Calculated properties

Calculations on the HfW5N6(10-10) surface [P-31m] (4.3 Å thick film) with DFT (PBE) yield a density of states within about 0.2 eV of the Fermi level of 0.762 states/eV per atom.
Calculations on TiNbO4 [Cmmm] with DFT (PBEsol) yield a density of states within about 0.2 eV of the Fermi level of 0.573 states/eV per atom.
With rev-vdW-DF2, we obtain for the WC-type NbN(11-20) surface (7.3 Å thick film) a density of states within about 0.2 eV of the Fermi level of 0.551 states/eV per atom.
With DFT (PBE), we obtain for TaRu2Al [P4/mmm] (remark: doubtful) a density of states within about 0.2 eV of the Fermi level of 0.232 states/eV per atom.
Calculations on the (001) surface of CoCu [Pmmn] (5.0 Å film) with DFT (PBEsol) yield a density of states within about 0.2 eV of the Fermi level of 1.032 states/eV per atom, a spin polarisation near the Fermi level of -61.82 % and a largest spin moment on one atom of 1.626 μB.
Calculations on a (10-10)-oriented slab of AuAgSn2 (≈7 Å thick, Sn → Si substitution at the outermost Sn sites) with DFT-LDA yield a density of states within about 0.2 eV of the Fermi level of 0.362 states/eV per atom.
With r²SCAN+rVV10, we obtain for the (010) surface of TiW [Cmmm] (4.5 Å film) a density of states within about 0.2 eV of the Fermi level of 1.587 states/eV per atom.
Calculations on a (0001)-oriented slab of Sb (slab thickness of about 15 Å) with DFT (PBEsol) (remark: doubtful) yield a density of states within about 0.2 eV of the Fermi level of 0.128 states/eV per atom.
With DFT (PBEsol), we obtain for the (111) surface of L12 AuCu3 [Pm-3m] (4.3 Å film) a density of states within about 0.2 eV of the Fermi level of 0.315 states/eV per atom.
With r²SCAN+rVV10, we obtain for the CoNi2Al3(10-10) surface [P-3m1] (10.5 Å thick film) a density of states within about 0.2 eV of the Fermi level of 0.629 states/eV per atom.
With DFT (PBEsol), we obtain for the MoCo(101) surface [P4/mmm] (8.5 Å thick film) a density of states within about 0.2 eV of the Fermi level of 1.241 states/eV per atom.
Calculations on the L10-ordered MnGa(110) surface (7.6 Å thick film) with DFT (PBE) yield a density of states within about 0.2 eV of the Fermi level of 0.756 states/eV per atom, a spin polarisation near the Fermi level of 7.51 % and a largest spin moment on one atom of 2.932 μB.
Calculations on karelianite (V2O3) with DFT-LDA (remark: doubtful) yield a density of states within about 0.2 eV of the Fermi level of 0.354 states/eV per atom and a spin polarisation near the Fermi level of 10.65 %.
Calculations on the Co(001) surface [Fd-3m] (7.6 Å thick film) with DFT (PBEsol) yield a density of states within about 0.2 eV of the Fermi level of 1.284 states/eV per atom, a spin polarisation near the Fermi level of -74.94 % and a largest spin moment on one atom of 1.869 μB.
With DFT (PBEsol), we obtain for ω-Ti a density of states within about 0.2 eV of the Fermi level of 0.983 states/eV per atom and a mean Fermi velocity of 2.243 10⁵ m/s.
With vdW-DF-C09, we obtain for vacancy-ordered double perovskite Cs2WCl6 a density of states within about 0.2 eV of the Fermi level of 1.427 states/eV per atom.